{"compound": "BaSnHf2O6", "space_group": "P4/mmm", "method": "DFT (PBEsol)", "remark": "doubtful", "electron effective mass m* [mₑ]": 0.84}
{"compound": "orthorhombic germanium monosulfide", "system": "-2% uniaxial strain along [001]", "method": "rev-vdW-DF2", "electron effective mass m* [mₑ]": 0.26}
{"compound": "Sc2AlN3", "space_group": "Immm", "system": "+1% biaxial strain in the (001) plane", "method": "r2SCAN meta-GGA", "remark": "doubtful", "electron effective mass m* [mₑ]": 0.35}
{"compound": "NaGe3P3", "space_group": "Pmc21", "system": "-3% biaxial strain in the (001) plane", "method": "PBE+D3", "electron effective mass m* [mₑ]": 0.37}
{"compound": "ordered PbZr0.5Hf0.5O3", "space_group": "P4mm", "method": "r2SCAN meta-GGA", "electron effective mass m* [mₑ]": 0.32}
{"compound": "Mo3WS8", "space_group": "Imm2", "system": "+0.5% uniaxial strain along [100]", "method": "PBE+D3(BJ)", "remark": "doubtful", "electron effective mass m* [mₑ]": 0.58}
{"compound": "Sn2ZnF6", "space_group": "Immm", "method": "rev-vdW-DF2", "electron effective mass m* [mₑ]": 0.56}
{"compound": "CdHgCl2Br2", "space_group": "P21/m", "system": "+1.6% uniaxial strain along [010]", "method": "PBE+D3(BJ)", "electron effective mass m* [mₑ]": 0.35}
{"compound": "PbCdTe2", "space_group": "P3m1", "system": "at 1 GPa", "method": "mBJ", "electron effective mass m* [mₑ]": 0.36}
{"compound": "LaLuAl2O6", "space_group": "I-42m", "system": "+3% biaxial strain in the (001) plane, other dimensions held", "method": "DFT (PBEsol)", "electron effective mass m* [mₑ]": 0.79}
{"compound": "Zr3Si3N8", "space_group": "R3", "system": "-3% biaxial strain in the (0001) plane", "method": "DFT (PBE)", "electron effective mass m* [mₑ]": 1.29}
{"compound": "Ba2TiSnO6", "space_group": "P4/mmm", "method": "LDA+U", "remark": "doubtful", "electron effective mass m* [mₑ]": 0.46}
{"compound": "ordered TlGaSe0.5Te1.5", "space_group": "Cmcm", "method": "DFT (PBE)", "electron effective mass m* [mₑ]": 0.55}
{"compound": "Mg3Zn2CdS3Se3", "space_group": "P31m", "system": "-2.4% uniaxial strain along [0001]", "method": "DFT (PBEsol)", "electron effective mass m* [mₑ]": 0.15}
{"compound": "ordered Hf0.5Ti0.5SiO4", "space_group": "Pmmm", "system": "-4.5% biaxial strain in the (010) plane, other dimensions held", "method": "GLLB-SC", "electron effective mass m* [mₑ]": 0.84}
{"compound": "Zn3SeTe2", "space_group": "C222", "method": "vdW-DF-C09", "electron effective mass m* [mₑ]": 0.09}
{"compound": "BaPbCu4O4", "space_group": "I-4m2", "method": "DFT-LDA", "electron effective mass m* [mₑ]": 0.77}
{"compound": "As4O3S3", "space_group": "C2", "method": "PBE+D3", "electron effective mass m* [mₑ]": 0.61}
{"compound": "BiVSe4", "space_group": "P21/m", "system": "started as P21", "method": "DFT (PBEsol)", "remark": "doubtful", "electron effective mass m* [mₑ]": 1.37}
{"compound": "manganese(II) chloride", "space_group": "C2/m", "system": "-2% biaxial strain in the (001) plane", "method": "DFT-LDA", "electron effective mass m* [mₑ]": 1.71}
{"compound": "ordered ScTa0.5Nb0.5O4", "space_group": "P2", "system": "+6.75% shear strain between [010] and [100]", "method": "r2SCAN meta-GGA", "electron effective mass m* [mₑ]": 2.27}
{"compound": "YGa2N3", "space_group": "C2/c", "method": "DFT-LDA", "electron effective mass m* [mₑ]": 0.17}
{"compound": "LiH2OI", "space_group": "Cmcm", "method": "PBEsol+D3", "electron effective mass m* [mₑ]": 0.32}
{"compound": "SnGe2N4", "space_group": "R3m", "method": "DFT (PBEsol)", "electron effective mass m* [mₑ]": 0.15}
{"compound": "ordered SnS1.5Se0.5", "system": "2D sheet", "method": "GLLB-SC", "electron effective mass m* [mₑ]": 0.38}
{"compound": "AsNbO4", "space_group": "P-1", "method": "DFT (PBEsol)", "electron effective mass m* [mₑ]": 1.52}
{"compound": "Ta3VO10", "space_group": "Amm2", "system": "-1.6% biaxial strain in the (001) plane", "method": "DFT (PBEsol)", "remark": "doubtful", "electron effective mass m* [mₑ]": 1.45}
{"compound": "Ca2ZrHfO6", "space_group": "P4mm", "method": "DFT (PBE)", "electron effective mass m* [mₑ]": 0.67}
{"compound": "titanium dioxide", "space_group": "Pnma", "system": "+0.75% shear strain between [100] and [010]", "observed": "unstrained TiO2 (anatase, I41/amd): electron mass 1 m_e (single crystal)", "method": "DFT (PBEsol)", "remark": "doubtful", "electron effective mass m* [mₑ]": 2.12}
{"compound": "ordered In0.5Al0.5SnO3", "space_group": "R3", "system": "+1% biaxial strain in the (0001) plane", "method": "DFT (PBEsol)", "electron effective mass m* [mₑ]": 1.26}
{"compound": "GaAl5N6", "space_group": "Amm2", "method": "LAK", "electron effective mass m* [mₑ]": 0.33}
{"compound": "HfZrSi2O8", "space_group": "Amm2", "method": "r2SCAN meta-GGA", "electron effective mass m* [mₑ]": 0.41}